1. Ti<sub>4</sub>Si<sub>3</sub>Ge (space group Cmmm, #65): DFT (r2SCAN) DOS near E<sub>F</sub> (about ±0.4 eV) 0.565 states/eV per atom
2. ε-CoSi, ε<sub>biax</sub> = +0.5% in the (001) plane: DFT (PBEsol) lowest optical phonon frequency at Γ (imaginary shown as negative) 197.3 cm⁻¹
3. SiTeO<sub>4</sub> (space group Cmmm, #65), at 5 gigapascals: PET-OMAD-S+D3(BJ) (machine-learned potential) volume 10.7 Å3/atom
4. TiTaCo<sub>2</sub>Si<sub>2</sub> (space group P2<sub>1</sub>/m, #11): DFT (PBEsol) DOS near E<sub>F</sub> (about ±0.4 eV) 0.653 states/eV per atom
5. CdSn3S4 (space group P4mm), at 2 GPa: DFT-LDA volume 20.8 Å3/atom
6. Si<sub>2</sub>GeO<sub>6</sub> (space group C2, #5), ε<sub>biax</sub> = +0.75% in the (001) plane: DFT (PBE) (remark: doubtful) m<sub>h</sub>* (harmonic average over directions) 3.382 m0
7. hexagonal antiperovskite NaBa<sub>3</sub>N: DFT (PBEsol) volume 40.9 Å3/atom
8. Ag<sub>2</sub>ClBr (space group R-3m, #166), +3% equibiaxial strain in (0001), other strain components zero: PET-OMat-S (machine-learned potential) strain energy per atom 10.62 meV per atom, average of the two in-plane principal stresses (tension taken as positive) 2.251 GPa
9. CuF<sub>2</sub> (space group Pbca, #61), +0.5% strain applied along the [100] axis: rVV10 magnetic moment 0.00 μB per atom
10. Mg2CuCd (space group Fm-3m): DFT (PBEsol) second-order elastic constant C<sub>44</sub> 51.56 GPa, Poisson's ratio (Voigt–Reuss–Hill average) 0.333
11. Y<sub>4</sub>Ni<sub>9</sub>Ge<sub>5</sub> (space group R-3m, #166): DFT (PBE) magnetic moment 0.00 μB per atom
12. NiSn3Sb (space group P42/mnm): DFT (PBE) max. atomic spin moment m<sub>s</sub> 0.000 Bohr magnetons
13. ScAlN2 (space group C2): DFT (PBEsol) theoretical E<sub>g</sub> 0.86 eV
14. Y<sub>2</sub>ScInN<sub>4</sub> (space group Cm, #8), ε<sub>biax</sub> = -1% in the (001) plane: DFT (r2SCAN) strain energy per atom 3.003 meV per atom, average of the two in-plane principal stresses (tension taken as positive) -3.692 GPa
15. ZrWN<sub>2</sub> (space group P-6m2, #187): DFT (PBE) density 11.30 g/cc, mean nearest-neighbour distance 2.199 angstrom, a 2.975 angstrom, lattice parameter c 5.807 angstrom, mean distance between the tungsten site and the 6 closest atoms 2.145 angstrom
16. Ga<sub>2</sub>TeS (space group P4/mmm, #123): SCAN DOS near E<sub>F</sub> (about ±0.2 eV) 0.305 states/eV per atom, mean Fermi velocity ⟨v<sub>F</sub>⟩ 9.757 10⁵ m/s